Within DFT-r2SCAN, Cu5LaBa2S6 (space group C2/m, monoclinic) (at 300 K) is found to have a 50% thermal conductivity accumulation frequency of 36 1/cm and a 90% thermal conductivity accumulation frequency of 94 1/cm. Within DFT-r2SCAN, ScIn2AlO6 (space group R3) (at 600 K) is found to have a 50% thermal conductivity accumulation frequency of 71 1/cm and a 90% thermal conductivity accumulation frequency of 141 1/cm. Within r2SCAN+rVV10, Sr2CaBi2 (space group P-3m1) (at 300 K) is found to have a 50% thermal conductivity accumulation frequency of 29 1/cm and a 90% thermal conductivity accumulation frequency of 117 1/cm. RbLaS2 (space group R-3m) (at 600 K) was studied in r2SCAN+rVV10, where its 50% thermal conductivity accumulation frequency equals 52 1/cm and its 90% thermal conductivity accumulation frequency equals 109 1/cm. GaCa3N3 (space group Cmcm, orthorhombic) (at 300 K) was studied in DFT-r2SCAN, where its 50% thermal conductivity accumulation frequency equals 70 1/cm and its 90% thermal conductivity accumulation frequency equals 241 1/cm. Within DFT-r2SCAN, Sn2Nb (space group Fddd, orthorhombic) (at 300 K) is found to have a 50% thermal conductivity accumulation frequency of 34 1/cm and a 90% thermal conductivity accumulation frequency of 176 1/cm. ordered Mg0.5Cd0.5Se (space group Pmc21, orthorhombic) (at 300 K) was studied in r2SCAN+rVV10, where its 50% thermal conductivity accumulation frequency equals 33 1/cm and its 90% thermal conductivity accumulation frequency equals 81 1/cm. Hg2Ni2OF6 (space group Fd-3m) (at 300 K) was studied in r2SCAN+U, where its 50% thermal conductivity accumulation frequency equals 40 1/cm and its 90% thermal conductivity accumulation frequency equals 255 1/cm. Within r2SCAN+rVV10, Fe2CsSe3 (space group Cmcm, orthorhombic) (at 300 K) is found to have a 50% thermal conductivity accumulation frequency of 41 1/cm and a 90% thermal conductivity accumulation frequency of 168 1/cm. Mg3Ba2H10 (space group C2/m, monoclinic) (at 600 K) was studied in DFT-r2SCAN, where its 50% thermal conductivity accumulation frequency equals 46 1/cm and its 90% thermal conductivity accumulation frequency equals 295 1/cm. Within r2SCAN+U, Mg7NiSi4O16 (space group P-1) (at 300 K) is found to have a 50% thermal conductivity accumulation frequency of 97 1/cm and a 90% thermal conductivity accumulation frequency of 220 1/cm. Within DFT-r2SCAN, NaIO3 (space group Pnma) (at 300 K) is found to have a 50% thermal conductivity accumulation frequency of 52 1/cm and a 90% thermal conductivity accumulation frequency of 177 1/cm. orthorhombic SiP2 (space group Pbam, orthorhombic) (at 600 K) was studied in r2SCAN+rVV10, where its 50% thermal conductivity accumulation frequency equals 92 1/cm and its 90% thermal conductivity accumulation frequency equals 196 1/cm. Within DFT-r2SCAN, YSF (space group R-3m) (at 300 K) is found to have a 50% thermal conductivity accumulation frequency of 65 1/cm and a 90% thermal conductivity accumulation frequency of 169 1/cm. Within r2SCAN+U, MnGe2F6 (space group P21/c, monoclinic) (at 300 K) is found to have a 50% thermal conductivity accumulation frequency of 35 1/cm and a 90% thermal conductivity accumulation frequency of 218 1/cm. Within r2SCAN+rVV10, Sr4OBr6 (space group P63mc, hexagonal) (at 600 K) is found to have a 50% thermal conductivity accumulation frequency of 28 1/cm and a 90% thermal conductivity accumulation frequency of 103 1/cm.